Simulation summary

NbW (Cmmm, orthorhombic), at 9 GPa
functional: DFT (PBE)
longest distance from Nb to its first shell of neighbours: 2.779 Å
change in volume: -3.498 %

cubic cadmium sulfide (F-43m, cubic), at 6 GPa
functional: DFT (PBEsol)
lattice constant a: 5.678 Å
density: 5.242 g/cm³
mean distance to the nearest neighbour: 2.459 Å
shortest distance from Cd to its first shell of neighbours: 2.459 Å
longest distance from Cd to its first shell of neighbours: 2.459 Å
change in volume: -7.744 %
experimental value: CdS (cubic, F-43m) at ambient pressure: a = 5.82 Å (X-ray diffraction), density = 4.82 g/cm³